TM gives BeCu2GeS4 (Aem2) (remark: doubtful: it includes the strain energy of another functional's geometry) a total energy with respect to the I-4-ordered phase of 16.74 meV/atom.

HSE predicts that O6Sr2TiW (C2/m) has an incompressibility of 197 GPa.